When a C atom (bonded to 2 H, C and S) of intact adsorbed EtSH on bare Si(111), with adatoms and rest atoms (2×2) (coverage 0.65 per nm²) is calculated with r²SCAN on r²SCAN+rVV10 geometries (remark: the real surface's full reconstruction is left out; at best metastable, as a reacted form is lower), the net Bader charge of the carbon atom in the ground state is -0.12 e.
When the gas-phase protolysis SiCl4 + PH3 → PH2SiCl3 + HCl is calculated with ωB97X-D3(BJ), the bond length r(Si–Cl) (reactant 1, reacting bond) is 2.02 angstrom, the Mayer bond order of the reacting Si-Cl bond in the first reactant is 1.25, the Si partial charge in the first reactant (Hirshfeld scheme) is 0.34 e, the internuclear distance of the reacting H–P bond in the second reactant is 1.42 angstrom and the BO_Mayer(H–P) of the reacting bond in reactant 2 is 0.98.